compound  system  functional  remark  C_Q (e²qQ/h) of ¹⁷O [MHz]
amorphous InGaZnO4  O atom (bonded to 1 In, 1 Ga and 2 Zn; to 2 In and 2 Zn without the defect; 3.71 Å from the defect) at an O vacancy holding one H (charge -1; as H on metal; the missing O was bonded to 2 In, 1 Ga and 1 Zn; nearest metals In at 2.1 Å, Ga at 2.1 Å, Zn at 2.2 Å, In at 2.3 Å and Zn at 3.3 Å)  HSE06 on r2SCAN geometries  such values missed their lab check; a learned potential made the glass; it may ionize in a larger cell; metals trap two of the electrons, and in HSE06 such forms are almost never as stable as charge +1  -2.05